Simulation summary

compound, symmetry, system, theory, energy relative to the unstrained cell [meV/atom], "mean in-plane stress, positive in tension [GPa]"
Pb2Ti3O8, "C2/m, No. 12", "biaxial ε∥ = +1.5%, (010) plane", SevenNet-l3i5 (machine-learned potential), 2.360, 1.722
MgAl2Se4, "I-42m, No. 121", "biaxial ε∥ = -1.5%, (001) plane", PBEsol, 2.902, -1.280
YAg2Zn2, I4/mmm, +1.2% biaxial strain in the (110) plane, PET-OMat-S (machine-learned potential), 2.240, 1.497
HfZrNiS4, Cm, +2% biaxial strain in the (001) plane, PET-OMat-S+D3(BJ) (machine-learned potential), 7.880, 3.288